Simulation summary

With LAK on r²SCAN geometries, we obtain for an O atom (bonded to 2 Ga and 1 Zn; 2.46 Å from the defect) at interstitial H (charge -1; as H on metal; nearest metals Zn at 1.6 Å, Ga at 1.8 Å, Zn at 2.4 Å, Ga at 3.0 Å and Zn at 3.1 Å) in amorphous gallium zinc oxide with an atomic Ga:Zn ratio of 1:1 (remark: such values missed their lab check; a learned potential made the glass; usually not the lowest form at this charge) a ¹⁷O QCC (C_Q) of 5.00 MHz.
Calculations on an O atom (bonded to 4 Ga at 1.90 to 2.13 Å) in amorphous In-Ga oxide (In:Ga = 1:5) (defect-free, quenched sample 5) with LAK on r²SCAN geometries (remark: such values missed their lab check; a learned potential made the glass) yield a ¹⁷O QCC (C_Q) of -2.71 MHz.
With DFT-r2SCAN, we obtain for an O atom (bonded to 1 In, 1 Ga and 1 Zn; 2.84 Å from the defect) at an O vacancy with one H 3.4 Å away (charge -1; as H on metal; the missing O was bonded to 2 In, 1 Ga and 1 Zn; the metals nearest to the vacant site are In at 1.5 Å, In at 1.8 Å, In at 2.6 Å, In at 2.8 Å and Ga at 3.4 Å) in amorphous mixed oxide of indium, gallium and zinc in the atomic proportions 2:3:1 (remark: such values missed their lab check; a learned potential made the glass; metals trap two of the electrons, and in HSE06 such forms are almost never as stable as charge +1) a ¹⁷O QCC (C_Q) of 5.18 MHz and an EFG tensor asymmetry of 0.47.
With HSE06 on r²SCAN geometries, we obtain for an O atom (bonded to 1 In and 2 Ga; 2.99 Å from the defect) at an O vacancy (charge 0; the missing O was bonded to 3 In and 1 Ga; nearest metals Ga at 1.8 Å, In at 2.0 Å, In at 2.0 Å, In at 2.8 Å and In at 3.6 Å) in amorphous indium gallium oxide with an atomic In:Ga ratio of 1:2 (remark: such values missed their lab check; a learned potential made the glass) a ¹⁷O QCC (C_Q) of 4.13 MHz.
Calculations on an O atom (bonded to 3 In; 3.30 Å from the defect) at an O vacancy with one H 2.5 Å away (charge -1; as H on metal; the missing O was bonded to 1 In and 2 Zn; the metals nearest to the vacant site are Zn at 1.2 Å, In at 1.9 Å, Zn at 2.8 Å, Ga at 3.1 Å and Ga at 3.4 Å) in low-density a-InGaZnO4 model with ρ = 5.24 g·cm⁻³ with DFT-r2SCAN (remark: such values missed their lab check; a learned potential made the glass; metals trap two of the electrons, and in HSE06 such forms are almost never as stable as charge +1) yield a ¹⁷O QCC (C_Q) of 5.00 MHz and an EFG tensor asymmetry of 0.16.
Calculations on an O atom (bonded to 2 In, 1 Ga and 1 Zn; 3.47 Å from the defect) at interstitial H (charge -1; as H on metal; nearest metals Zn at 1.6 Å, Zn at 1.7 Å, Zn at 2.8 Å, Zn at 2.8 Å and Ga at 3.0 Å) in amorphous mixed oxide of indium, gallium and zinc in the atomic proportions 2:1:3 with DFT-r2SCAN (remark: such values missed their lab check; a learned potential made the glass; usually not the lowest form at this charge; the sign means little, as η is near 1) yield a ¹⁷O QCC (C_Q) of -1.31 MHz and an EFG tensor asymmetry of 0.90.
With LAK on r²SCAN geometries, we obtain for an O atom (bonded to 2 Ga and 1 Zn; 3.98 Å from the defect) at an O vacancy holding two H (charge 0; as two H on metals; the missing O was bonded to 1 In, 1 Ga and 1 Zn; nearest metals Ga at 1.7 Å, Zn at 2.1 Å, In at 2.3 Å, Ga at 3.3 Å and Ga at 3.7 Å) in amorphous In-Ga-Zn oxide (In:Ga:Zn = 1:4:1) (remark: such values missed their lab check; a learned potential made the glass; the sign means little, as η is near 1) a ¹⁷O QCC (C_Q) of 5.10 MHz.
With HSE06 on r²SCAN geometries, we obtain for an O atom (bonded to 1 Ga and 3 Zn; 3.20 Å from the defect) at an O vacancy holding one H (charge +1; as H on metal; the missing O was bonded to 3 Ga; nearest metals Ga at 1.8 Å, Ga at 1.9 Å, Ga at 2.5 Å, Zn at 3.4 Å and Zn at 3.6 Å) in amorphous gallium zinc oxide with an atomic Ga:Zn ratio of 1:2 (remark: such values missed their lab check; a learned potential made the glass; includes a lasting rearrangement of the glass) a ¹⁷O QCC (C_Q) of -2.51 MHz.
Calculations on an O atom (bonded to 2 Ga and 1 Zn; 2.19 Å from the defect) at interstitial H (charge -1; as a hydroxyl; nearest metals Ga at 2.4 Å, Zn at 2.5 Å, Ga at 2.7 Å, Zn at 2.8 Å and Ga at 2.9 Å) in amorphous Ga-Zn oxide (Ga:Zn = 2:1) with DFT-r2SCAN (remark: such values missed their lab check; a learned potential made the glass; metals trap two of the electrons; includes a lasting rearrangement of the glass) yield a ¹⁷O QCC (C_Q) of 5.15 MHz and an EFG tensor asymmetry of 0.81.